Calculated properties

LiMg₃Ag₄ in Im3̄m / DFT (r2SCAN) / density of states within about 0.4 eV of the Fermi energy 0.292 states/eV per atom
PtCuSn₂ in P6̄m2 / DFT-PBE / density of states within about 0.4 eV of the Fermi energy 0.365 states/eV per atom
LaSi in Cmcm / DFT-PBE / density of states within about 0.4 eV of the Fermi energy 0.691 states/eV per atom
PtNiCuAl3 in R3m, Sn substituting for Al (next to 3 Al, 3 Cu, 3 Ni and 1 Pt), 1 in 12 / rev-vdW-DF2 / density of states within about 0.4 eV of the Fermi energy 0.497 states/eV per atom